Calculated properties

crystal	functional	remark	thermochemical onset at 0 K [eV]
gas-phase dissociative electron attachment e⁻ + SnH2(NHMe2) → SnH(NHMe2)⁻ (as loosely held pieces) + H	B2GP-PLYP-D3(BJ)//ωB97X-D3(BJ)	not checked against measurements	2.21